TiNbC in P-3m1, No. 164, superlattice with a 4 + 4 repeat by PBEsol+D3(BJ)-ATM => volume 13 Å3/atom
SrNiSnGe2 in I4mm by r²SCAN => volume 21 Å3/atom
Ag2ScAlO4 in P2/c, No. 13, superlattice with a 2 + 2 repeat by LDA => m_e* 0.52 m0
TiPt2Se3S3 in R-3, 2 + 2 superlattice by HSE06+D3 => density 6.808 g/cm3, nearest-neighbor distance averaged over all atoms 2.415 Å, lattice constant a 6.119 Å, unit-cell parameter c 34.80 Å, Se–neighbour distance averaged over the 3 closest atoms 2.519 Å, S–neighbour distance averaged over the 3 closest atoms 2.396 Å
SrO (strontium oxide) in P63/mmc, No. 194 by LDA => Hill-averaged shear modulus G_H 52.63 GPa, VRH-averaged elastic modulus E 134.4 GPa, elastic stiffness coefficient c11 165.8 GPa, elastic stiffness coefficient c12 76.67 GPa, elastic stiffness coefficient c13 42.80 GPa, elastic stiffness coefficient c33 250.7 GPa; vs measured: SrO (Fm-3m): shear modulus 58.1 GPa (298 K); SrO (cubic, Fm-3m): Young's modulus 143 GPa (293 K, polycrystal average from single-crystal data)
Pt10SnPb in Pmmm, No. 47, superlattice with a 1 + 1 repeat by PET-OMat-S (machine-learned potential) => compression modulus 195 GPa
MgZn3Hg2TeSSe4 in Cm, No. 8, superlattice with a 2 + 2 repeat by r²SCAN => E_f -0.7 eV/atom
Ir4In3Pb3 in P2/c, No. 13, superlattice with a 2 + 2 repeat by HSE06 => volume 21 Å3/atom
Pt2Ge2TeSe in P21, 2 + 2 superlattice by HSE06 => density 10.58 g/cm3, nearest-neighbor distance averaged over all atoms 2.512 Å, lattice constant a 6.150 Å, lattice parameter b 6.154 Å, unit-cell parameter c 6.153 Å, β (conventional cell) 90.89 °
Ba2SrMgSe2S2 in Pm, No. 6, superlattice with a 3 + 3 repeat by HSE06 => volume 29 Å3/atom
LuScMn2Ru2Si4 in C222, No. 21 by optPBE-vdW (remark: doubtful: it includes the strain energy of another functional's geometry) => E_f -0.6 eV/atom
Pd6SeS in C2/m, No. 12, superlattice with a 2 + 2 repeat by r²SCAN => E_f -0.2 eV/atom
NaBC in P63/mmc by r²SCAN => theoretical electronic band gap 1.4 eV
SrAgBiS3 in P21/m, No. 11 by HSE06 => density 5.584 g/cm3, nearest-neighbor distance averaged over all atoms 2.711 Å, lattice constant a 8.396 Å, lattice parameter b 4.073 Å, unit-cell parameter c 8.940 Å, β (conventional cell) 103.1 °
Ag2BiSb in Pma2, 2 + 2 superlattice by PBEsol (remark: doubtful) => optical constant n at 589 nm 1.896
TiMoS2Se2 in P3m1, No. 156 by PBEsol+DMFT => theoretical electronic band gap 0.0 eV